Q: What does r²SCAN, with a core hole give for Hf15Ti4C16As4 (P-3m1) (element: As)?
A: The mean As 3d5/2 binding energy with a core hole is 40.48 eV and the range of the As 3d5/2 binding energies over the sites is 0.71 eV.